r²SCAN predicts that FeGa₂ intermetallic [P4/mmm] has an E_f of -0.14 eV atom⁻¹.